Y2ZnN2S (space group R-3m, No. 166)
functional: GGA-PBEsol
magnetic moment: 0.0 Bohr magnetons per atom

YCuMgS3 (space group Cmcm, No. 63)
functional: r²SCAN
magnetic moment: 0.0 Bohr magnetons per atom

Ce2ON2 (space group P-3m1, No. 164)
functional: r²SCAN
magnetic moment: 0.0 Bohr magnetons per atom

PaON (space group F-43m, No. 216)
functional: r²SCAN
magnetic moment: 0.0 Bohr magnetons per atom

YSc2Se3I3 (space group Pmmn, No. 59)
functional: r²SCAN+rVV10
magnetic moment: 0.0 Bohr magnetons per atom

K4Na2O (space group I4/mmm)
functional: rev-vdW-DF2
magnetic moment: 0.0 Bohr magnetons per atom

mercurous molybdate (space group P2/c, No. 13)
functional: r²SCAN+U+rVV10
magnetic moment: 0.0 Bohr magnetons per atom

LuWSe2Br3 (space group P3, No. 143)
functional: r²SCAN+rVV10
magnetic moment: 0.0 Bohr magnetons per atom

Ni2MnO4 (space group Cmmm)
functional: r²SCAN
magnetic moment: 0.4 Bohr magnetons per atom

RbVTeO6 (space group C2, No. 5)
functional: r²SCAN
magnetic moment: 0.0 Bohr magnetons per atom

double perovskite Ba2YBiO6 (space group Fm-3m)
functional: HSE06
magnetic moment: 0.0 Bohr magnetons per atom

Pb2O(SeO4) (space group C2/m, No. 12)
functional: HSE06
magnetic moment: 0.0 Bohr magnetons per atom